Computed values

alpha-quartz silica, pair made of S replacing O and Sn replacing Si, charge +1, spin 1/2, about C1 symmetry, nucleus: Sn with 3 O at 1.88 to 1.91 Å and 1 S at 2.45 Å, part of the defect, 2.45 Å from the atom with the most spin by r2SCAN on HSE06 geometries => ∫(ρ↑ − ρ↓) dV over the atom's Voronoi cell -0.007 electrons
RhAl (Pm-3m), dissolved Mn, rich limits set by the pure elements or spontaneous vacancies, ignoring other compounds by RPBE on r2SCAN geometries (remark: the same calculation in r2SCAN missed its lab check; this route is in doubt) => equilibrium activation energy Q for diffusion via Rh vacancies in the Rh-rich limit, measured from its lowest-energy site 6.74 eV, activation energy for Rh-vacancy-mediated diffusion at equilibrium under Al-rich conditions, referenced to the most stable site 3.10 eV
pre-reaction complex of the gas-phase ligand exchange WCl5 + Al(C2H5)3 → W(C2H5)Cl4 + Al(C2H5)2Cl, multiplicity = 2 by ωB97X-D3(BJ) => entropy relative to the separated reactants at 298 K and 1 bar -189.9 J/(mol K), bond length d_W–C of the additional bond between the two reacting species 3.18 angstrom, Mayer bond order for the additional inter-reactant W-C bond 0.13, bond length d_W–H of the additional bond between the two reacting species 2.17 angstrom, Mayer bond order for the additional inter-reactant W-H bond 0.13, Hirshfeld group charge Q of the atoms originating from the first reactant 0.22 e
β-Si3N4 (P63/m), Nb on Si's site, charge -1, spin 1, about Cs symmetry, nucleus: Si with 4 N at 1.67 to 1.76 Å, 3.02 Å from the atom with the most spin, mean of 2 alike by HSE06 (remark: the isotropic part lacks core polarization) => isotropic part of the ²⁹Si hyperfine tensor -10.4 MHz, anisotropic part b of the silicon-29 hyperfine interaction (where A∥ = a + 2b) 0.50 MHz
decomposition of the PH adsorbate to H and P adatoms on mixed Co/Si-terminated CoSi2(110) by RPBE//rev-vdW-DF2 (remark: not checked against measurements) => reaction energy with each species adsorbed separately -0.48 eV
clean TiN(100) surface, surface Ti atom (bonded to 5 N, and to Si of the adsorbate; level with the adsorbate-free surface's top heavy atom) beside the adsorbed product of the step SiH(NMe2)3 → SiH(NMe2)2* + NMe2*, adsorption density 0.86 nm⁻² by r2SCAN ΔSCF on r2SCAN+rVV10 geometries (remark: its lab check passed, but had no case like this; the program warned about the relaxation's electronic state; its calibration, in a metal, may not carry over; the product may have lower forms) => Ti 2p3/2 binding energy (referenced to the Fermi level, calibrated to one measured line) 454.78 eV
cubic boron arsenide, pair made of As on the B site and Si replacing B, most favourable atomic arrangement for each defect charge by r2SCAN (remark: not checked against measurements) => lowest principal elastic dipole moment at charge 0 (positive sign: defect expands the lattice) 19.2 eV, second-largest principal component of the elastic dipole tensor for charge state 0 (positive if the defect expands the lattice) 28.8 eV, highest principal component of the elastic dipole tensor, P_max (charge state 0, positive for expansion of the host) 32.9 eV
hafnia (HfO2) (Pca2_1), pair made of Si replacing Hf and Sr replacing Hf, charge -2, C1 symmetry, local vibrational mode: the 3rd highest of 3, mainly a stretch of O-Si by PBEsol at r2SCAN's lattice (remark: its lab check passed, but had no case like this; may lie within the host's longitudinal optical band) => harmonic wavenumber ν̃ 791 1/cm
carbon at the Σ17 (530) symmetric grain boundary with tilt axis [001] in body-centred cubic tungsten, solute in interstitial positions, 3.42 per nm² of boundary area by r2SCAN + Landauer transport (remark: this method missed its lab check on pure metals' clean boundaries; the solute changed the boundary's structure; may not be converged) => ΔγGB (specific resistance change from the clean GB) -0.27 fΩ m², RA 1.27 fΩ m², average probability of electron reflection 51.7 %, Landauer–Büttiker conductance per unit area 0.4059 ×10¹⁵ S/m²
NH3* + O* → NH2* + OH* on Al/Cu-terminated η2-CuAl(001) (b < c < a setting) by harmonic transition-state theory on r2SCAN+rVV10//rev-vdW-DF2 (remark: the same calculation in rev-vdW-DF2 missed its lab check on barriers; a lower minimum lies just before the saddle) => log10 of the site-normalized forward rate constant in s⁻¹ at unit coverages, 200 °C 13.0, log10 of the site-normalized forward rate constant in s⁻¹ at unit coverages, 300 °C 13.1, log10 of the site-normalized forward rate constant in s⁻¹ at unit coverages, 400 °C 13.1
amorphous oxide with a metal composition of In:Ga:Zn = 1:2:1, O atom (bonded to 2 In, 1 Ga and 1 Zn at 1.89 to 2.32 Å), quenched, defect-free, sample ID 7 by r2SCAN with semicore states (remark: such values missed their lab check; a learned potential made the glass) => NQCC C_Q for ¹⁷O 2.82 MHz
HfSiO4 (I41/amd), F on O's site next to a vacancy of O, charge +3, atom: Hf with 7 O at 2.08 to 2.28 Å and 1 F at 2.20 Å, 2.2 Å from the defect by r2SCAN ΔSCF (remark: such values missed their lab check, which had only other elements; the frozen core may make Hf's shifts 10 to 20% too large) => Hf 4f core-level shift relative to the perfect crystal 0.89 eV, initial-state Hf 4f binding-energy shift with respect to the pristine crystal 0.82 eV, ΔEB(Hf 4f) due to final-state effects (vs. the pristine host) 0.07 eV
formation of RhH(CH2CHCH2)(GeH3)(CO)2 from Rh(CH2CHCH2)(CO)2 and GeH4 by gas-phase oxidative addition by CCSD(T)//ωB97X-D3(BJ) (remark: the same calculation in ωB97M-V missed its lab check on transition metals' reaction enthalpies; a species has a lower, rearranged form) => ΔrH(298 K) -26.5 kJ mol⁻¹
2-atom Zn nucleus on a Cu(111) substrate, lowest-energy structure found, unreacted with the surface by r2SCAN+rVV10 (remark: this method missed its lab check) => energy released per atom when isolated adatoms aggregate into the cluster (positive if exothermic) -0.01 eV, E_(N−1) + E1 − EN (adsorbed clusters and isolated adatom) -0.01 eV, E_form per atom (vs. bulk metal) 0.17 eV, binding energy per atom relative to free atoms (positive = bound) 1.52 eV
Ge(100)-(2×1) slab with one H per dimer atom, after 3.1 HCl molecules per nm² are adsorbed, reaction HCl(g) → HCl(surface, split or whole), surface area of 1.28 nm² per cell by r2SCAN+rVV10 (remark: this method missed its lab check on metals; a rebuilt layer, which a real surface needn't reach) => mean ΔE_rxn from zero up to this coverage -0.52 eV, mean ΔE_rxn from 2.3 nm⁻² up to this coverage -0.22 eV
lithium fluoride (LiF) (Fm-3m), under (110)[1-10] shear, all other stress components relaxed by PBEsol (remark: past the first instability in r2SCAN) => Cauchy shear stress at 14% shear strain 4.77 GPa, Cauchy shear stress at 17.5% shear strain 5.41 GPa, Cauchy shear stress at 21% shear strain 5.79 GPa, Cauchy shear stress at 24.5% shear strain 5.97 GPa, Cauchy shear stress at 28% shear strain 5.95 GPa, Cauchy shear stress at 31.5% shear strain 5.75 GPa